Simulation summary

Within r²SCAN, Y₅Co₂Ir in No. 140 is found to have a quadrupole asymmetry parameter for cobalt of 0.15, a principal component of the electric field gradient at the iridium site of -19.2 ×10²¹ V/m² and a quadrupole asymmetry parameter for iridium of 0.28.

Within r2SCAN with HSE06 band edges, H vacancy in RbZn2(HPO4)(PO4) in P-1 is found to have an unpaired electron count at charge +1 of 0.00, an unpaired electron count at charge 0 of 1 and an unpaired electron count at charge -1 of 0.00.